Simulation summary

Q: What does r²SCAN+rVV10 with HSE06 band edges give for IrP3(110) on Si(110), fit 2?
A: The valence band lineup (IrP3 measured from Si) is 0.908 eV and the conduction band lineup (IrP3 measured from Si) is 0.488 eV.